## alpha-SnS (space group Pnma), -1.5% uniaxial strain along [010]
DFT (r2SCAN) results
lowest Γ-point phonon frequency excluding acoustic modes (imaginary reported as negative): 37.64 cm⁻¹